{"formula": "Ce3In11Pd", "sg": "P4/mmm", "xc": "DFT (r2SCAN)", "electrons per atom (filled shells, In 5s)": 1.1, "band centre from the Fermi level (filled shells, In 5s) [eV]": -5.39, "electrons per atom (filled shells, In 5p)": 1.8, "band centre from the Fermi level (filled shells, In 5p) [eV]": -2.82}
{"formula": "B2CNPd2Y2", "sg": "P4mm", "xc": "DFT (r2SCAN)", "electrons per atom (filled shells, Y 4d)": 1.6, "band centre from the Fermi level (filled shells, Y 4d) [eV]": -3.43, "electrons per atom (filled shells, Pd 4d)": 9.1, "band centre from the Fermi level (filled shells, Pd 4d) [eV]": -4.14, "electrons per atom (filled shells, B 2p)": 2.2, "band centre from the Fermi level (filled shells, B 2p) [eV]": -4.94}
{"formula": "SrCo12B6", "sg": "R-3m", "xc": "DFT (r2SCAN)", "electrons per atom (filled shells, Co 3d)": 7.8, "band centre from the Fermi level (filled shells, Co 3d) [eV]": -2.25, "electrons per atom (filled shells, B 2p)": 2.7, "band centre from the Fermi level (filled shells, B 2p) [eV]": -4.24}
{"formula": "AgIn3Pt12", "sg": "P4/mmm", "xc": "DFT (r2SCAN)", "electrons per atom (filled shells, In 5p)": 2.1, "band centre from the Fermi level (filled shells, In 5p) [eV]": -4.79}
{"formula": "B2LaRh2", "sg": "Fddd", "xc": "DFT (r2SCAN)", "electrons per atom (filled shells, B 2p)": 2.3, "band centre from the Fermi level (filled shells, B 2p) [eV]": -3.86}
{"formula": "LaSc4", "sg": "I4/m", "xc": "DFT (r2SCAN)", "electrons per atom (filled shells, La 5d)": 3.1, "band centre from the Fermi level (filled shells, La 5d) [eV]": -1.06, "electrons per atom (filled shells, La 4f)": 0.1, "band centre from the Fermi level (filled shells, La 4f) [eV]": -0.38, "electrons per atom (filled shells, Sc 3d)": 1.8, "band centre from the Fermi level (filled shells, Sc 3d) [eV]": -0.75}
{"formula": "CuSb3Ti5", "sg": "P63/mcm", "xc": "DFT (r2SCAN)", "electrons per atom (filled shells, Ti 3d)": 3.1, "band centre from the Fermi level (filled shells, Ti 3d) [eV]": -1.68, "electrons per atom (filled shells, Cu 3d)": 9.6, "band centre from the Fermi level (filled shells, Cu 3d) [eV]": -3.39, "electrons per atom (filled shells, Sb 5s)": 1.5, "band centre from the Fermi level (filled shells, Sb 5s) [eV]": -10.52}
{"formula": "F6NaPbSc", "sg": "P-31c", "xc": "DFT (r2SCAN)", "electrons per atom (filled shells, Pb 6s)": 1.9, "band centre from the valence band top (filled shells, Pb 6s) [eV]": -4.14, "electrons per atom (filled shells, Pb 6p)": 0.6, "band centre from the valence band top (filled shells, Pb 6p) [eV]": -3.30, "electrons per atom (filled shells, Sc 3d)": 1.0, "band centre from the valence band top (filled shells, Sc 3d) [eV]": -3.15}